crystal	symmetry	method	atomic volume [Å³/atom]
orthorhombic Zn5Pt3La2	Ibam	r2SCAN	19.2
rhombohedral Au2SbTe	R-3m	r2SCAN	23.6
orthorhombic Al3IrSr	Imma	r2SCAN	21.4
orthorhombic Y5Sr	Amm2	r2SCAN	36.0
rhombohedral Ba2CmTaO6	R-3	r2SCAN	15.7
tetragonal CuRhNb	I4mm	r2SCAN	14.6
tetragonal Rh5Ta4	I4/mmm	r2SCAN	15.5
rhombohedral Ni4RaO8	R-3m	r2SCAN+U	14.1
Gd5Sn3	P63/mcm	r2SCAN	29.7
monoclinic IrAg2LaO6	P21/c	r2SCAN	13.5
Ti12In3Bi	Pmmm	r2SCAN	18.6
orthorhombic CuNdSrSe3	Cmcm	r2SCAN+rVV10	25.3